Computed values

r2SCAN run on Ca₆Au₅Ga (Immm) finished: unscreened plasma energy of free electrons = 5.42 eV, least unscreened plasma energy over polarisations = 4.68 eV, lowest plasmon = 10.88 eV, plasmonic quality −ε1/ε2 at 633 nm = 2.3, sunlight absorbed by an opaque piece = 27 %, daylight through a 10 nm film = 66 %
r²SCAN+U run on Mn₃VSb₂(PO₄)₆ (R3) finished: hole mass (in the ab plane) = 4.7 m_e, hole mass (along c) = 14 m_e
r2SCAN run on SrLaPdAu (Amm2) finished: states at the Fermi level per eV per atom of its element (Sr 4d) = 0.53, states at the Fermi level per eV per atom of its element (La 5d) = 1.26, states at the Fermi level per eV per atom of its element (La 4f) = 0.10, states at the Fermi level per eV per atom of its element (Pd 4d) = 0.10, states at the Fermi level per eV per atom of its element (Au 5d) = 0.047
r²SCAN with spin–orbit coupling run on CaMgVF6 (P-31c) finished: orbital moments (spins along c, V) = -0.026 μB, orbital moments (spins along [1 −1 0], V) = -0.025 μB
r2SCAN run on Sc6Mn5Al7 (P63/mcm) finished: states at the Fermi level per eV per atom of its element (Sc 3d) = 0.97, states at the Fermi level per eV per atom of its element (Mn 3d) = 0.69, states at the Fermi level per eV per atom of its element (Al 3p) = 0.25
r²SCAN+rVV10 run on Tl₃TmSc₂Se₆ (C2/m) (remark: 4f levels left out) finished: energy above hull = 3 meV/atom, density = 7.08 g/cm³, formation energy with spin-orbit coupling = -1.470 eV/atom
r²SCAN+U run on MnCrTeO₆ (C2/c) finished: mean spins with what they induce (Mn) = 4 μB, mean spins with what they induce (Cr) = 3 μB
r2SCAN run on RbKCdH₄ (Cmcm) finished: field gradient Vzz (Rb) = 1.58 ×10²¹ V/m², field gradient's asymmetry (Rb) = 0.63, quadrupole coupling size (Rb) = 5.11 MHz, highest NQR line (Rb) = 2.72 MHz, field gradient Vzz (K) = 0.84 ×10²¹ V/m², field gradient's asymmetry (K) = 0.62
r2SCAN run on BeZnSi2As4 (I-4) finished: distance to the next valence band = 0.00 eV
r2SCAN run on LaAg2Al2 (I4/mmm) finished: bulk modulus = 81 GPa
r2SCAN run on NaVMoO6 (Cm) finished: volume = 12.9 Å³/atom
r²SCAN+rVV10 run on Rb3Cr2PuSe6 (C2/m) finished: electron density of states mass = 1.9 m_e, effective density of conduction states at 300 K = 6.5e+19 per cm³, distance to the next conduction band of its spin = 0.13 eV, distance to the conduction bottom of the other spin = 0.87 eV, hole mass = 7.9 m_e, hole density of states mass = 2.7 m_e